{"compound": "Ba2SiS4", "space_group": "Ama2, orthorhombic", "method": "r²SCAN+rVV10", "energy of formation [eV per atom]": -1.85}
{"compound": "RbGeBr3", "space_group": "P212121", "method": "hybrid DFT (HSE06)", "computed band gap [eV]": 3.71, "measured": "RbGeBr3 (perovskite): band gap = 2.74 eV"}
{"compound": "Bi4Ag2Mn2Ca3", "space_group": "C2, monoclinic", "method": "r²SCAN+rVV10", "largest atomic moment [μB]": 4.18, "magnetisation [T]": 0.00, "lead of parallel spins over the best other order [meV per magnetic atom]": -92.3}
{"compound": "Cs2KLuF6", "space_group": "Fm-3m", "method": "DFT-PBE", "volume [Å³ per atom]": 21.7}
{"compound": "BeFeHf2", "space_group": "Fm-3m, cubic", "method": "DFT (r2SCAN)", "volume [Å³ per atom]": 15.7}
{"compound": "VMn2NiO6", "space_group": "R3, rhombohedral", "method": "r²SCAN+rVV10", "density [g/cm³]": 5.41, "cohesive energy [eV/atom]": 5.49}
{"compound": "Au4RbCs3", "space_group": "P-3m1, trigonal", "method": "HSEsol", "density [g/cm³]": 7.02, "energy above competing phases [meV/atom]": 69}
{"compound": "MoTiB2", "space_group": "Amm2, orthorhombic", "method": "DFT (r2SCAN)", "density [g/cm³]": 6.70, "energy above competing phases [meV/atom]": -26, "cohesive energy [eV/atom]": 6.54, "states at Fermi level [per eV per atom]": 0.17}